Calculated properties

Formula & System & Theory & Remark & Result \\
\hline
gaseous ZnEt2(AsH3) & name: (arsine)diethylzinc & binary-encounter-Bethe (BEB) theory on G0W0 levels//ωB97X-D3(BJ) & not checked against measurements & total electron-impact ionization cross section at 10 eV 0.349 Å²; total electron-impact ionization cross section at 12 eV 1.09 Å²; total electron-impact ionization cross section at 15 eV 3.59 Å²; total electron-impact ionization cross section at 20 eV 8.40 Å²; total electron-impact ionization cross section at 30 eV 15.1 Å²; total electron-impact ionization cross section at 50 eV 20.2 Å² \\
gaseous V(SiH3)Cl3 & name: trichloro(silyl)vanadium & binary-encounter-Bethe (BEB) theory on G0W0 levels//ωB97X-D3(BJ) & not checked against measurements & total electron-impact ionization cross section at 10 eV 0.0265 Å²; total electron-impact ionization cross section at 12 eV 0.303 Å²; total electron-impact ionization cross section at 15 eV 2.65 Å²; total electron-impact ionization cross section at 20 eV 7.22 Å²; total electron-impact ionization cross section at 30 eV 13.1 Å²; total electron-impact ionization cross section at 50 eV 17.5 Å² \\
gaseous VCl3(OEt) & name: trichloro(ethoxo)vanadium & binary-encounter-Bethe (BEB) theory on Hartree-Fock orbitals with an ωB97M-V threshold & not checked against measurements; its ionization threshold is unsure & total electron-impact ionization cross section at 10 eV 0.0597 Å²; total electron-impact ionization cross section at 12 eV 0.208 Å² \\
gaseous CoCl2(py) & name: dichloro(pyridine)cobalt & binary-encounter-Bethe (BEB) theory on Hartree-Fock orbitals with an ωB97M-V threshold & not checked against measurements; its ionization threshold is unsure & total electron-impact ionization cross section at 10 eV 0.0141 Å²; total electron-impact ionization cross section at 12 eV 0.455 Å² \\
gaseous SiH3(SiMe3) & name: (trimethylsilyl)silane & binary-encounter-Bethe (BEB) theory on G0W0 levels//ωB97X-D3(BJ) & not checked against measurements & total electron-impact ionization cross section at 10 eV 0.0343 Å²; total electron-impact ionization cross section at 12 eV 0.614 Å²; total electron-impact ionization cross section at 15 eV 2.70 Å²; total electron-impact ionization cross section at 20 eV 7.31 Å²; total electron-impact ionization cross section at 30 eV 13.4 Å²; total electron-impact ionization cross section at 50 eV 17.6 Å² \\
gaseous PtI2 & name: platinum diiodide & binary-encounter-Bethe (BEB) theory on G0W0 levels//ωB97X-D3(BJ) & not checked against measurements & total electron-impact ionization cross section at 10 eV 0.140 Å²; total electron-impact ionization cross section at 12 eV 1.91 Å²; total electron-impact ionization cross section at 15 eV 5.22 Å²; total electron-impact ionization cross section at 20 eV 9.55 Å²; total electron-impact ionization cross section at 30 eV 14.5 Å²; total electron-impact ionization cross section at 50 eV 17.5 Å² \\
gaseous W(PF3)4 & name: tetrakis(trifluorophosphine)tungsten & binary-encounter-Bethe (BEB) theory on G0W0 levels//ωB97X-D3(BJ) & not checked against measurements & total electron-impact ionization cross section at 10 eV 0.573 Å²; total electron-impact ionization cross section at 12 eV 1.52 Å²; total electron-impact ionization cross section at 15 eV 3.08 Å²; total electron-impact ionization cross section at 20 eV 7.16 Å²; total electron-impact ionization cross section at 30 eV 16.0 Å²; total electron-impact ionization cross section at 50 eV 25.0 Å² \\
gaseous GaCl2(NiPr2) & name: dichloro(diisopropylamido)gallium & binary-encounter-Bethe (BEB) theory on Hartree-Fock orbitals with an ωB97M-V threshold & not checked against measurements & total electron-impact ionization cross section at 10 eV 0.248 Å²; total electron-impact ionization cross section at 12 eV 0.568 Å²; total electron-impact ionization cross section at 15 eV 2.53 Å²; total electron-impact ionization cross section at 20 eV 8.27 Å²; total electron-impact ionization cross section at 30 eV 16.8 Å²; total electron-impact ionization cross section at 50 eV 24.1 Å² \\